First-principles data

[MACE-MPA-0+D3(BJ) (machine-learned potential)] ordered GaTe0.25Se0.75 [P3m1, No. 156]: B0 = 34 GPa
[DFT-PBE] ordered Mg0.5Zn0.5O [Pmc21, No. 26]: B0 = 122 GPa
[Stillinger-Weber (force field)] ordered Cd0.8Hg0.2Te [R3m, No. 160]: B0 = 43 GPa
[DFT (LDA)] Pb4Te3S [Pm-3m]: B0 = 52 GPa
[PET-MAD-S 1.6 (machine-learned potential)] Pt6STe5 [Cm]: B0 = 54 GPa
[DFT-PBEsol] Al2GaNi2 [P3m1, No. 156]: B0 = 144 GPa
[MEAM (force field)] Ni2Fe2Mn [I4mm, No. 107]: B0 = 168 GPa
[SevenNet-l3i5 (machine-learned potential)] InGaAl2O6 [Cm]: B0 = 151 GPa
[GFN1-xTB (tight binding)] InAl5P3As3 [P1, No. 1]: B0 = 60 GPa
[DFT-r2SCAN] Nb3Ir [Pm-3n]: B0 = 233 GPa
[PET-OMat-S (machine-learned potential)] Ga2Al3As4Sb [R3m]: B0 = 61 GPa
[GFN1-xTB (tight binding)] ordered In0.75Al0.125Ga0.125N [Cm, No. 8]: B0 = 81 GPa
[PET-MAD-S 1.6 (machine-learned potential)] SnIn2Ag7Au2 [Amm2, No. 38]: B0 = 77 GPa
[PBE+D3(BJ)] Al4AsSb3 [P-43m]: B0 = 58 GPa
[PET-OMAD-S (machine-learned potential)] ordered Cd0.5Hg0.5Te0.125S0.375Se0.5 [R3m, No. 160]: B0 = 51 GPa
[SevenNet-0 (machine-learned potential)] Al4As3Sb [Amm2]: B0 = 60 GPa
[MACE-MPA-0 (machine-learned potential)] ordered AuAl1.25Ga0.75 [P-43m, No. 215]: B0 = 91 GPa
[PET-OMAD-S (machine-learned potential)] ordered Sn0.5Si0.5Pb [P3m1, No. 156]: B0 = 38 GPa
[PET-OMat-S+D3(BJ) (machine-learned potential)] ordered AlP0.6As0.4 [R3m, No. 160]: B0 = 82 GPa
[rVV10] InGaSSe [P-6m2]: B0 = 31 GPa
[DFT-PBE] ordered Sn0.5Si0.5O2 [C2221, No. 20]: B0 = 13 GPa
[PET-OMat-S (machine-learned potential)] CuCo [C2/m, No. 12]: B0 = 168 GPa
[MACE-MPA-0 (machine-learned potential)] Fe3NiB2 [Fmm2]: B0 = 224 GPa
[SevenNet-0+D3(BJ) (machine-learned potential)] ordered Ga0.2Al0.8P0.6Sb0.4 [R3m, No. 160]: B0 = 66 GPa